First-principles data

r2SCAN with HSE06 band edges predicts that S_As in CdSb-type zinc monoarsenide has a zero-phonon line (ZPL) for electron capture at q = 0 of 0.51 eV, a Franck–Condon shift for electron capture at charge 0 of 0.40 eV, an avg. phonon energy (e⁻ capture at q = 0) of 19 meV, a S (Huang–Rhys, lower bound) for e⁻ capture at q = 0 of 20.6 and a classical electron capture barrier for charge state 0 of 0.01 eV.